Computed values

Hf2Ta2InGa (P2/m) (1 + 1 superlattice) was studied in r2SCAN, where its mean interatomic distance between tantalum and its 10 nearest neighbouring atoms equals 2.958 Å and its mean interatomic distance between hafnium and its 10 nearest neighbouring atoms equals 3.015 Å. Within r2SCAN, Ca2Al2Ga2SnGe (Cmm2) (2 + 2 superlattice) is found to have a V/N of 21 Å3/atom. Sc2BiSb (P3m1) (4 + 4 superlattice) was studied in HSE06 (remark: doubtful: differences from other cells or methods may come from unequal k-meshes, smearings or other settings), where its near-Fermi-level density of states (DOS, window half-width ≈ 0.4 eV) equals 0.148 states/eV per atom. ordered Zn<sub>0.5</sub>Cd<sub>0.5</sub>S<sub>0.5</sub>Se<sub>0.25</sub>Te<sub>0.25</sub> (P-4, tetragonal) (periodic 2/2 multilayer) was studied in PBEsol, where its E<sub>f</sub> equals -0.6 eV atom⁻¹. Ga2 Hf1 (P6/mmm, hexagonal) was studied in r2SCAN, where its near-Fermi-level density of states (DOS, window half-width ≈ 0.4 eV) equals 0.190 states/eV per atom. Ba1 Ca1 Cu1 Ge3 Zn4 (Pmm2, orthorhombic) (periodic 1/1 multilayer) was studied in r2SCAN, where its E<sub>f</sub> equals -0.3 eV atom⁻¹. A sheet of Ga2 Mg2 S5 (bilayer, parallel stacking, S over S) was studied in r2SCAN+D3(BJ), where its theoretical VBM–CBM gap equals 1.9 eV. Al1 Nb1 W2 (P4/mmm, tetragonal) was studied in LDA, where its near-Fermi-level density of states (DOS, window half-width ≈ 0.4 eV) equals 0.756 states/eV per atom. ordered Ba<sub>0.25</sub>Sr<sub>0.75</sub>InAs<sub>0.5</sub>P<sub>0.5</sub> (Cm, monoclinic) (periodic 2/2 multilayer) was studied in PBEsol (remark: doubtful), where its near-Fermi-level density of states (DOS, window half-width ≈ 0.4 eV) equals 0.317 states/eV per atom. Within PBEsol, Ba1 Ni3 (R-3m, rhombohedral) is found to have an E<sub>f</sub> of 0.0 eV atom⁻¹. Mn1 Ti2 (I4/mmm, tetragonal) was studied in PBEsol+DMFT, where its maximum dynamically screened moment of a d shell in the paramagnetic state equals 0.271 μB, its maximum short-time (τ = 0) d-shell moment equals 1.850 μB and its mass enhancement m*/m equals 1.244. Within r2SCAN+D4, Au3 Ga1 Se2 Te2 (Fmm2, orthorhombic) (periodic 1/1 multilayer) is found to have a V/N of 27 Å3/atom. Ba2FeRuO6 (Fm-3m) was studied in PBEsol+U, where its near-Fermi-level density of states (DOS, window half-width ≈ 0.4 eV) equals 0.406 states/eV per atom, its spin polarization ratio near the Fermi energy equals 39.62 % and its largest atomic spin magnetic moment equals 4.009 μB. Ge2 Ta1 V2 Zr1 (P4mm, tetragonal) was studied in MS2 (remark: doubtful: it includes the strain energy of another functional's geometry), where its E<sub>f</sub> equals -0.6 eV atom⁻¹. C15 NbCr<sub>2</sub> (Fd-3m, cubic) was studied in PBEsol, where its near-Fermi-level density of states (DOS, window half-width ≈ 0.4 eV) equals 1.136 states/eV per atom. Within PET-OMAD-S (machine-learned potential), Ca2 In1 Ir2 (Immm, orthorhombic) is found to have a V/N of 22 Å3/atom. Cd2Ti4SiC (P2/m) (1 + 1 superlattice) was studied in r2SCAN, where its mean interatomic distance between carbon and its 6 nearest neighbouring atoms equals 2.120 Å and its mean interatomic distance between silicon and its 6 nearest neighbouring atoms equals 2.450 Å. Within SevenNet-0 (machine-learned potential), Al1 Co1 Fe1 Ga1 Ni2 Ti2 (Pmm2, orthorhombic) (periodic 1/1 multilayer) is found to have a bulk modulus B<sub>0</sub> of 183 GPa. ZrS (P63/mmc) was studied in OFR2, where its near-Fermi-level density of states (DOS, window half-width ≈ 0.4 eV) equals 0.405 states/eV per atom. LiBaCaCuO4 (Pmm2) (2 + 2 superlattice) was studied in PBEsol, where its E<sub>f</sub> equals -2.0 eV atom⁻¹. Al1 Co4 Nb1 (F-43m, cubic) (periodic 1/1 multilayer) was studied in MS1, where its near-Fermi-level density of states (DOS, window half-width ≈ 0.4 eV) equals 1.116 states/eV per atom. Ag1 Ba2 Ir1 S4 (C2/m, monoclinic) (periodic 1/1 multilayer) was studied in TM (remark: doubtful: it includes the strain energy of another functional's geometry), where its E<sub>f</sub> equals -1.1 eV atom⁻¹. Within r2SCAN+SOC, Ag1 Al2 La1 Pd1 Pt1 (P2/m, monoclinic) (periodic 1/1 multilayer) is found to have an E<sub>f</sub> of -0.8 eV atom⁻¹. Cr1 Fe1 Ir6 (P4/mmm, tetragonal) (periodic 1/1 multilayer) was studied in PBEsol, where its E<sub>f</sub> equals -0.1 eV atom⁻¹. niobium arsenide (NbAs) (I4<sub>1</sub>md, tetragonal) was studied in vdW-DF3-opt1 (remark: doubtful: it includes the strain energy of another functional's geometry), where its E<sub>f</sub> equals -0.7 eV atom⁻¹. Cr1 Hf1 Se1 Zr1 (Amm2, orthorhombic) (periodic 1/1 multilayer) was studied in PBEsol, where its V/N equals 17 Å3/atom. Au1 Pd1 (R-3m, rhombohedral) (periodic 4/4 multilayer) was studied in r2SCAN, where its near-Fermi-level density of states (DOS, window half-width ≈ 0.4 eV) equals 0.775 states/eV per atom. Within r2SCAN, B8 Cr1 W1 (Pmn2<sub>1</sub>, orthorhombic) (periodic 2/2 multilayer) is found to have a mean interatomic distance between tungsten and its 12 nearest neighbouring atoms of 2.263 Å. Cu3Au-type PtCu<sub>3</sub> was studied in vdW-DF2, where its near-Fermi-level density of states (DOS, window half-width ≈ 0.4 eV) equals 0.420 states/eV per atom. A sheet of LuOBr (two layers, parallel, Br over O) was studied in vdW-DF-C09, where its theoretical VBM–CBM gap equals 3.6 eV. Within PBEsol, Ca6 O1 Sn2 (P-3m1, trigonal) is found to have a lattice parameter along the a axis of 6.871 Å, a c of 5.635 Å, a density ρ of 3.560 g/cm3, a mean nearest-neighbour (NN) spacing of 2.610 Å and a mean Ca NN distance of 2.377 Å. Within PET-MAD-S 1.6 (machine-learned potential), ordered TaSi<sub>0.5</sub>Ge<sub>1.5</sub> (Amm2, orthorhombic) is found to have an E<sub>f</sub> of -0.1 eV atom⁻¹.